DFT results

formula, symmetry, system, measured, functional, ΔE_f [eV atom⁻¹]
beta-tin silicon, -, -, -, r²SCAN, 0.43
SbAs3TeS5, P21, -, -, r2SCAN+rVV10, -0.16
NbO-type tungsten mononitride, -, no spin, WN (phase not stated): formation enthalpy = -24 kJ/mol, r²SCAN, -0.48
aluminum phosphate (AlPO4), P63, -, "AlPO4 (phase not stated): formation enthalpy = -1733.8 kJ/mol, or -2.9949 eV/atom (single crystal, 298 K)", r²SCAN, -2.85
ordered inverse spinel manganese orthotitanate, -, -, "formation enthalpy = -1750 kJ/mol (tetragonal, 298 K)", r2SCAN+U, -2.59
PtLi2O2, Immm, -, -, r²SCAN, -1.47
Na3O4, P-4m2, -, -, r²SCAN, -1.01
CuCs2O2, Ibam, -, -, r²SCAN, -1.00